First-principles data

* (0 0 1) tetragonal TiW2 surface in I4/mmm, no. 139, t_film = 4.7 Å: PBEsol average DOS within approximately ±0.2 eV of the Fermi level 1.054 states/eV per atom
* (1 1 0) tetragonal CNZr4 surface in I4_1md, no. 109, t_film = 10.8 Å: r2SCAN average DOS within approximately ±0.2 eV of the Fermi level 0.608 states/eV per atom
* (0 0 1) orthorhombic Ca3Ir2Zn3 surface in Cmcm, no. 63, t_film = 7.4 Å: PBEsol average DOS within approximately ±0.2 eV of the Fermi level 0.192 states/eV per atom
* (11-20) trigonal AgAl6Cu2Ni surface in P3m1, no. 156, t_film = 8.3 Å: PBEsol average DOS within approximately ±0.2 eV of the Fermi level 0.263 states/eV per atom
* (1 0 0) orthorhombic Hf2MoSi2Ta surface in Pmn2_1, no. 31, t_film = 5.3 Å: EV93 average DOS within approximately ±0.2 eV of the Fermi level 0.850 states/eV per atom
* (1 1 0) cubic MgPdPtZr surface in F-43m, no. 216, t_film = 13.7 Å: LDA (remark: doubtful) average DOS within approximately ±0.2 eV of the Fermi level 0.660 states/eV per atom
* (0 0 1) simple cubic polonium surface, t_film = 9.9 Å: HSE06 average DOS within approximately ±0.2 eV of the Fermi level 0.557 states/eV per atom
* (1 1 0) tetragonal Cu4ScZr3 surface in P4/mmm, no. 123, t_film = 4.5 Å: PBEsol average DOS within approximately ±0.2 eV of the Fermi level 1.238 states/eV per atom